First-principles data

DFT (r2SCAN) gives HfO2 (polar orthorhombic Pca2₁) doped with Ca on 3.12% of the cation sublattice and charge-balanced by vacancies on 1.56% of O sites ((111) film at -1% biaxial strain, one quasi-random Hf31CaO63 cell) (remark: not checked against measurements) a lattice constant a of 5.227 Å, a b-axis lattice parameter of 5.018 Å and a c lattice parameter of 5.063 Å. DFT-PBEsol gives perovskite CaTiO3 with 2 substitutional Al_Ti and 1 V_O in 8 formula units (lowest arrangement found, stress-free, space group P1, pseudocubic axes a ≤ b ≤ c) (remark: not checked against measurements) an a of 3.764 Å, a unit cell parameter b of 3.776 Å, a unit cell parameter c of 3.808 Å, a cell volume per formula unit of 54.12 Å^3, a mean interoctahedral B–X–B bond angle of 155.2 degrees and a maximum angular distortion of the unit cell from 90° of 0.7 degrees. DFT (LDA) predicts that rock-salt Al0.67Sc0.33N with 12.5% of the cations replaced by Zn and 4.17% of the N atoms removed for charge neutrality (stress-free, one quasi-random Al26Sc16Zn6N46 cell) (remark: not checked against measurements) has a lattice constant a of 4.211 Å. DFT-PBEsol gives layered hexagonal AlN doped with 8.33 cat% Yb, held flat (stress-free, one quasi-random Al44Yb4N48 cell) (remark: not checked against measurements) a lattice constant a of 3.354 Å and a c lattice parameter of 4.221 Å. r2SCAN+rVV10 gives a rutile cell of 8 TiO2 formula units with 1 Ti replaced with Mg and 1 O atom removed (lowest arrangement found, (110) film at +2% biaxial strain, space group P1, the ideal rutile cell's axes a ≤ b) (remark: not checked against measurements; for one orientation of the dopants) an a of 4.611 Å, a unit cell parameter b of 4.624 Å, a unit cell parameter c of 3.042 Å, a cell volume per formula unit of 32.43 Å^3 and a maximum angular distortion of the unit cell from 90° of 0.3 degrees. DFT (LDA) predicts that polar Pca2₁ ZrO2 with cation-site V and anion-site N fractions of 12.5% and 6.25% respectively (stress-free, one quasi-random Zr28V4O60N4 cell) (remark: not checked against measurements; a more distorted form of the stress-free polar phase is lower) has a lattice constant a of 5.238 Å, a b-axis lattice parameter of 4.988 Å and a c lattice parameter of 5.021 Å. DFT (r2SCAN) gives wurtzite AlN co-doped with Mg (16.7% of cation sites) and Zr (16.7% of cation sites) ((0001) film at -2% biaxial strain, one quasi-random Al32Mg8Zr8N48 cell) (remark: not checked against measurements) a lattice constant a of 3.182 Å and a c lattice parameter of 5.147 Å. hybrid DFT (HSE06) gives wurtzite Al0.83Sc0.17N with Y on 16.7% of the cation sites (stress-free, one quasi-random Al32Sc8Y8N48 cell) (remark: not checked against measurements) a lattice constant a of 3.309 Å and a c lattice parameter of 5.073 Å. DFT-PBEsol gives Gd-substituted Ga0.75Sc0.25N in the rocksalt structure (Gd cation-site fraction 4.17%) (stress-free, one quasi-random Ga34Sc12Gd2N48 cell) (remark: not checked against measurements) a lattice constant a of 4.332 Å. r2SCAN+rVV10 predicts that a coherent, periodic (111) multilayer of perovskite-phase SrTiO3 and CaHfO3 (1 and 1 cation planes in turn, stress-free, space group Pc, pseudocubic axes a ≤ b ≤ c) (remark: not checked against measurements) has an a of 3.936 Å, a unit cell parameter b of 3.948 Å, a unit cell parameter c of 3.948 Å, a cell volume per formula unit of 61.34 Å^3, a mean interoctahedral B–X–B bond angle of 156.0 degrees and a maximum angular distortion of the unit cell from 90° of 0.6 degrees. DFT (r2SCAN) predicts that rock salt Al0.67Sc0.33N with compensating vacancies on 4.17% of the cation sites and compensating vacancies on 4.17% of the N sites (stress-free, one quasi-random Al30Sc16N46 cell) has a lattice constant a of 4.232 Å. r2SCAN+rVV10 predicts that wurtzite Al0.75Sc0.25N doped with O (6.25% of anion sites), charge-compensated by cation vacancies (2.08% of cation sites) ((0001) film at +1% biaxial strain, one quasi-random Al35Sc12N45O3 cell) (remark: not checked against measurements) has a lattice constant a of 3.254 Å and a c lattice parameter of 4.951 Å. DFT-PBEsol gives polar orthorhombic (Pca21) ZrO2 with Al on 6.25% of the cation sites, compensating vacancies on 1.56% of the O sites and uncompensated vacancies on 3.12% of the O sites (stress-free, one quasi-random Zr30Al2O61 cell) (remark: not checked against measurements) a lattice constant a of 5.229 Å, a b-axis lattice parameter of 5.025 Å and a c lattice parameter of 5.034 Å. DFT (r2SCAN) gives layered hexagonal (held flat) Al0.67Sc0.33N with Lu on 2.08% of the cation sites (stress-free, one quasi-random Al31Sc16LuN48 cell) (remark: not checked against measurements) a lattice constant a of 3.448 Å and a c lattice parameter of 4.298 Å. hybrid DFT (HSE06) predicts that polar orthorhombic (Pca21) HfO2 with Ce on 3.12% of the cation sites (stress-free, one quasi-random Hf31CeO64 cell) (remark: not checked against measurements) has a lattice constant a of 5.255 Å, a b-axis lattice parameter of 5.047 Å and a c lattice parameter of 5.075 Å. DFT (r2SCAN) predicts that layered hexagonal (held flat) GaN with B on 16.7% of the cation sites (clamped to the wurtzite phase's (0001) plane at +3% biaxial strain, one quasi-random Ga40B8N48 cell) (remark: not checked against measurements) has a lattice constant a of 3.169 Å and a c lattice parameter of 5.080 Å. DFT (LDA) gives ZB GaN with O at 6.25% of the anion sites and charge-balancing vacancies at 2.08% of the cation sites (stress-free, Ga47N45O3 cell) (remark: not checked against measurements) a lattice constant a of 4.455 Å. hybrid DFT (HSE06) gives Pca2_1 ZrO2:Sn with 6.25% Sn on the cation sublattice and 1.56% uncompensated O vacancies on the O sublattice (stress-free, one quasi-random Zr30Sn2O63 cell) (remark: not checked against measurements) a lattice constant a of 5.287 Å, a b-axis lattice parameter of 5.049 Å and a c lattice parameter of 5.094 Å. DFT (r2SCAN) gives the Hf-Pd compound Hf2Pd (Fd-3m, cubic) an a of 12.408 Å. r2SCAN+rVV10 predicts that Al,Si-codoped polar orthorhombic (Pca2_1) HfO2 with Al on 12.5% and Si on 6.25% of the cation sites and compensating vacancies on 3.12% of the O sites (stress-free, one quasi-random Hf26Al4Si2O62 cell) (remark: not checked against measurements) has a lattice constant a of 5.232 Å, a b-axis lattice parameter of 4.976 Å and a c lattice parameter of 5.005 Å. DFT (r2SCAN) gives the Nb-Be compound NbBe3 (R-3m, rhombohedral) a unit-cell parameter a referred to hexagonal axes of 4.563 Å and a c-axis length of the hexagonal unit cell of 20.998 Å. DFT (r2SCAN) predicts that rock salt Zn0.67Mg0.33O with uncompensated vacancies on 6.25% of the O sites (stress-free, one quasi-random Zn32Mg16O45 cell) (remark: not checked against measurements) has a lattice constant a of 4.236 Å. DFT (r2SCAN) gives wurtzite AlN co-doped with Zn (4.17% of cation sites) and Sn (4.17% of cation sites) (stress-free, one quasi-random Al44Zn2Sn2N48 cell) (remark: not checked against measurements) a lattice constant a of 3.129 Å and a c lattice parameter of 5.021 Å. r2SCAN+rVV10 gives HfO2 (polar orthorhombic Pca2₁) doped with Gd on 6.25% of the cation sublattice and charge-balanced by vacancies on 1.56% of O sites ((111) film at -1% biaxial strain, one quasi-random Hf30Gd2O63 cell) (remark: not checked against measurements) a lattice constant a of 5.223 Å, a b-axis lattice parameter of 5.020 Å and a c lattice parameter of 5.068 Å.